a mean-field microkinetic model on rev-vdW-DF2 (worse than guessing on published processes) predicts that ABC-type thermal Ir ALD on Ir(111) (A = Ir(hfac)(CO)2, B = O3, C = H2) (doses: 10 Pa for 2 s then 100 Pa for 10 s then 100 Pa for 10 s, with 5 s purges, hfac: hexafluoroacetylacetonate) (remark: this model missed its lab check; the model has no sink for the precursor's carbon, so any that stays limits growth; no growth of Ir; that may be false, as this functional puts deposition too far uphill) has a net Ir gain per ALD cycle at a substrate temperature of 100 °C of 0.00 atoms/nm².